Calculated properties

Task: estimate the r2SCAN with HSE06 band edges result for crystalline Ni3Ir on amorphous ZrO2 with 7 O/nm² between them (remark: a learned potential made the glass; doubtful).
Answer: p-SBH 2.239 eV